Within HSE06 + SOC, holes in Ba3P4O13 [P-1] (remark: The holes are so heavy that they may hop rather than move in bands, which the calculation assumes) is found to have a 300 K Seebeck coefficient when doped to 1e+18 carriers per cubic centimeter of 724 uV/K, a 300 K Seebeck coefficient when doped to 1e+19 carriers per cubic centimeter of 525 uV/K, a 300 K Seebeck coefficient when doped to 1e+20 carriers per cubic centimeter of 326 uV/K and a 300 K Seebeck coefficient when doped to 1e+21 carriers per cubic centimeter of 118 uV/K.
Within r2SCAN + SOC, holes in orthorhombic AuYTe2 [Amm2, orthorhombic] (remark: The undoped crystal's own electrons and holes change the coefficient by 10 μV/K or more up to 10²¹ per cm³ at 300 K, up to 10²¹ at 600 K and up to 10²¹ at 900 K, and the second set's often at heavier doping and lower temperature too. Those values, of which some even have their sign reversed, hang on the overlap, and on giving electrons and holes the same relaxation time. r2SCAN can close a real gap. HSE06 gives these bands no gap) is found to have a 300 K Seebeck coefficient when doped to 1e+18 carriers per cubic centimeter of -1 uV/K, a 300 K Seebeck coefficient when doped to 1e+19 carriers per cubic centimeter of -1 uV/K, a 300 K Seebeck coefficient when doped to 1e+20 carriers per cubic centimeter of -1 uV/K and a 300 K Seebeck coefficient when doped to 1e+21 carriers per cubic centimeter of -2 uV/K.
Conduction-band electrons in orthorhombic TaCsB2O6 [Pmn21, orthorhombic] was studied in r2SCAN + SOC, where its 300 K Seebeck coefficient when doped to 1e+18 carriers per cubic centimeter equals -476 uV/K, its 300 K Seebeck coefficient when doped to 1e+19 carriers per cubic centimeter equals -282 uV/K, its 300 K Seebeck coefficient when doped to 1e+20 carriers per cubic centimeter equals -124 uV/K and its 300 K Seebeck coefficient when doped to 1e+21 carriers per cubic centimeter equals -43 uV/K.
Within HSE06 + SOC, holes in tetragonal SnCd2GeP4 [I-4, tetragonal] is found to have a 300 K Seebeck coefficient when doped to 1e+18 carriers per cubic centimeter of 443 uV/K, a 300 K Seebeck coefficient when doped to 1e+19 carriers per cubic centimeter of 265 uV/K, a 300 K Seebeck coefficient when doped to 1e+20 carriers per cubic centimeter of 133 uV/K and a 300 K Seebeck coefficient when doped to 1e+21 carriers per cubic centimeter of 49 uV/K.